According to vdW-DF3-opt1, KMgNaTe2 in I-4m2 has a C44 of -0.07 GPa.

According to EAM (force field), PdAuAg in I4mm has a C44 of 53.90 GPa, a Voigt-Reuss-Hill Poisson ratio ν_VRH of 0.384, an isotropic aggregate VP of 3.741 km/s, an aggregate shear-wave velocity VS of 1.626 km/s and a Debye temperature from elastic constants of 216.4 K.

According to MACE-MPA-0+D3(BJ) (machine-learned potential), As6Ga5In3P2 in R3m has a C44 of 24.08 GPa, a Voigt-Reuss-Hill Poisson ratio ν_VRH of 0.312, a Vickers hardness (empirical model) of 4.276 GPa, an isotropic aggregate VP of 4.494 km/s, an aggregate shear-wave velocity VS of 2.347 km/s and a Debye temperature from elastic constants of 269.8 K.

At the PET-OMat-S (machine-learned potential) level, MgS2TeZn2 in P3m1 shows a C44 of 19.19 GPa, a Voigt-Reuss-Hill Poisson ratio ν_VRH of 0.314, an isotropic aggregate VP of 4.548 km/s, an aggregate shear-wave velocity VS of 2.368 km/s and a Debye temperature from elastic constants of 272.6 K.

At the PET-MAD-S 1.6 (machine-learned potential) level, Cu2Sr in I41/amd shows a C44 of 24.35 GPa, a Voigt-Reuss-Hill Poisson ratio ν_VRH of 0.314, an isotropic aggregate VP of 3.988 km/s, an aggregate shear-wave velocity VS of 2.079 km/s and a Debye temperature from elastic constants of 248.1 K.

At the PET-MAD-S 1.6 (machine-learned potential) level, InSZr2 in R3m (remark: doubtful: it relaxed to a cell whose proportions differ from the given one's by over 8%) shows a C44 of 70.40 GPa, a Voigt-Reuss-Hill Poisson ratio ν_VRH of 0.331, an isotropic aggregate VP of 5.066 km/s, an aggregate shear-wave velocity VS of 2.545 km/s and a Debye temperature from elastic constants of 310.0 K.

At the PET-OMat-S (machine-learned potential) level, Mo3Pd2V3 in R32 shows a C44 of 79.17 GPa, a Voigt-Reuss-Hill Poisson ratio ν_VRH of 0.386, an isotropic aggregate VP of 5.533 km/s, an aggregate shear-wave velocity VS of 2.388 km/s and a Debye temperature from elastic constants of 327.8 K.

According to SevenNet-0 (machine-learned potential), PbSe4Sr3 in P4/mmm has a C44 of 14.18 GPa, a Voigt-Reuss-Hill Poisson ratio ν_VRH of 0.285, an isotropic aggregate VP of 3.611 km/s, an aggregate shear-wave velocity VS of 1.979 km/s and a Debye temperature from elastic constants of 209.0 K.

At the PET-OMat-S (machine-learned potential) level, CdMg2P2 in P3m1 shows a C44 of 23.84 GPa, a Voigt-Reuss-Hill Poisson ratio ν_VRH of 0.346, an isotropic aggregate VP of 5.002 km/s, an aggregate shear-wave velocity VS of 2.425 km/s and a Debye temperature from elastic constants of 297.9 K.

According to PET-MAD-S 1.6 (machine-learned potential), As2In4NP in P-42m has a C44 of 37.43 GPa, a Voigt-Reuss-Hill Poisson ratio ν_VRH of 0.324, a Vickers hardness (empirical model) of 4.361 GPa, an isotropic aggregate VP of 4.423 km/s, an aggregate shear-wave velocity VS of 2.258 km/s and a Debye temperature from elastic constants of 261.2 K.

At the N12 level, MoTa2V in P4/mmm shows a C44 of -0.20 GPa.

At the MACE-MPA-0 (machine-learned potential) level, AgAs2Sb in I-42d shows a C44 of 12.50 GPa, a Voigt-Reuss-Hill Poisson ratio ν_VRH of 0.402, an isotropic aggregate VP of 3.453 km/s, an aggregate shear-wave velocity VS of 1.397 km/s and a Debye temperature from elastic constants of 155.3 K.

At the PET-OMat-S (machine-learned potential) level, Al2In5Sb7 in R3m shows a C44 of 15.95 GPa, a Voigt-Reuss-Hill Poisson ratio ν_VRH of 0.298, a Vickers hardness (empirical model) of 2.761 GPa, an isotropic aggregate VP of 3.540 km/s, an aggregate shear-wave velocity VS of 1.899 km/s and a Debye temperature from elastic constants of 193.7 K.

According to PET-OMAD-S+D3(BJ) (machine-learned potential), LiCuInAlS4 in I-4 has a C44 of 28.55 GPa, a highest zone-center phonon frequency of the computed cell of 461.2 cm-1, a Voigt-Reuss-Hill Poisson ratio ν_VRH of 0.344, an isotropic aggregate VP of 5.093 km/s, an aggregate shear-wave velocity VS of 2.483 km/s and a Debye temperature from elastic constants of 309.7 K.

At the GGA-PBEsol level, TaRu5Si4 in P4/mmm shows a C44 of 68.88 GPa, a Voigt-Reuss-Hill Poisson ratio ν_VRH of 0.345, an isotropic aggregate VP of 6.274 km/s, an aggregate shear-wave velocity VS of 3.051 km/s and a Debye temperature from elastic constants of 435.1 K.

According to GGA-PBEsol, AsB4NP2 in R3m has a C44 of 122.6 GPa, a Voigt-Reuss-Hill Poisson ratio ν_VRH of 0.265, a Vickers hardness (empirical model) of 14.96 GPa, an isotropic aggregate VP of 9.052 km/s, an aggregate shear-wave velocity VS of 5.122 km/s and a Debye temperature from elastic constants of 770.3 K.